Simulation summary

crystal	symmetry	system	theory	remark	result
Ir9Nb2Rh	#123	-	vdW-DF3-opt1	-	N(E) within ~0.4 eV of EF 0.813 states/eV per atom
In7Sn3	#186	point defect Cd_In (6-fold site), 1-in-28 replacement	PET-OMat-S (machine-learned potential)	-	substitutional energy 0.02 eV
ordered MoVS2.5Se1.5	#6	-	PBEsol	-	N(E) within ~0.4 eV of EF 0.543 states/eV per atom
LaAuAsH	P3m1	(11-20) surface, 6.5 Å film	PBEsol	-	ionization potential (IP) 4.22 eV
MgTe	R-3m	As substituting for Te, 1 in 14	MS-B86bl	-	net spin magnetisation per cell 0.998 μ_B; highest spin moment of any atom 0.272 μ_B
Hf2Zr3S7Se3	Cm	sheet, 2 layers	rev-vdW-DF2	-	computed electronic band gap 0.75 eV
Al3Ba2Cu6Eu	#12	-	PET-OMat-S (machine-learned potential)	-	bulk modulus 50 GPa
Sc9NbGe6	P-6	close pair	PBEsol	doubtful: the average over energy may be far from the value at the Fermi level itself, and can even change the other way	N(E) within ~0.4 eV of EF 0.710 states/eV per atom
O8P2W	#164	two-dimensional (2D) nanosheet, thickness 1 layer	PBEsol	doubtful: it includes the strain energy of another functional's geometry	formation energy from the elements -1.99 eV/atom
TiAl	P3m1	Hf substituting for Ti (site 1 of 5), 1 in 20	PBEsol	-	substitutional energy 0.18 eV
BiLa2Rh2	#127	-	WC	doubtful	N(E) within ~0.2 eV of EF 0.711 states/eV per atom
LuNaPo2 (11-20)	#166	6.6-Å-thick slab	PBEsol	-	ionization potential (IP) 4.17 eV
HfSi8Ti2V	#1	point defect v_Si^× (next to 2 Hf, 2 Si and 4 Ti), 36-atom supercell	GAM	-	N(E) within ~0.4 eV of EF 0.373 states/eV per atom
MgRh2Ni	I-4m2	(100) surface, 3.7 Å film	vdW-DF	-	work function Φ 3.84 eV
CdI2	#166	two-dimensional (2D) nanosheet, N = 3 layers	rVV10	-	electron affinity χ 4.26 eV
BaFO4Ru	#12	point defect V_F^×, 28-atom supercell	PBEsol+DMFT	-	largest long-lived d-shell local moment in the paramagnetic state 0.795 μ_B; max. instantaneous d moment 1.764 μ_B
Br4CaLi2 (110)	#12	8.1-Å-thick slab	HISS	doubtful: it includes the strain energy of another functional's geometry	E_surf 0.22 J/m^2
ZrAg4	C2/m	-	r2SCAN+D3(BJ)	-	N(E) within ~0.4 eV of EF 0.414 states/eV per atom
ordered Zn2MgIn0.25Ga0.75	#2	-	r2SCAN	-	formation energy from the elements 0.02 eV/atom
MnMoNbTa	#99	-	r2SCAN	-	lattice constant a 3.139 angstrom; cell length c 6.288 angstrom; crystallographic density Dx 11.38 g/cm^3; mean NN distance 2.702 angstrom; min. internuclear distance 2.684 angstrom
Ag2Pt (100)	#10	6.9-Å-thick slab	r2SCAN+SOC	doubtful: it includes the strain energy of another functional's geometry	E_surf 1.10 J/m^2
Tl5Cl3Br2	C2/m	(010) surface, 8.8 Å film	r2SCAN	-	ionization potential (IP) 5.63 eV
AlPd5Zn4 (110)	#123	6.6-Å-thick slab	HSE12s	-	work function Φ 4.64 eV
PS2SeZn	#12	two-dimensional (2D) nanosheet, thickness 1 layer	HISS+SOC	-	computed minimum direct band gap 3.813 eV